Computed values

According to r²SCAN+rVV10, a neutral Mg atom on In's site in bare InSb(110) (in-plane supercell area 1.80 nm²) has a Bader charge of the Mg atom in the top atomic layer of 1.48 e, a Bader charge of the Mg atom in the second atomic layer of 1.53 e, a Bader charge of the Mg atom in the third atomic layer of 1.54 e, a Bader charge of the Mg atom in the fourth atomic layer of 1.54 e and a net Bader charge on the Mg atom in the sixth atomic layer of 1.54 e. According to r²SCAN+rVV10, a top Mg atom (originally bonded to 5 F) carrying 2 acnac (the surface has 2 F fewer; acnac = 4-iminopent-2-en-2-olate) on MgF2(110) surface (1.58 nm² slab cell) (remark: a state may be metastable) has a Bader charge on Mg of 1.78 e, a Q_Bader(ligands, total) of -1.71 e, an outward relaxation of the Mg atom of 0.20 Å, a minimum bond length of the Mg atom to the surface of 1.97 Å and a number of remaining Mg–surface bonds of 4. At the r²SCAN level, Mg_Si in zircon-type hafnium(IV) silicate (remark: this charge state isn't settled) shows a net atomic charge of Mg from Bader analysis, defect charge state +3 of 1.75 e, a net atomic charge of Mg from Bader analysis, defect charge state +2 of 1.75 e, a net atomic charge of Mg from Bader analysis, defect charge state +1 of 1.74 e and a net atomic charge of Mg from Bader analysis, defect charge state -2 of 1.73 e.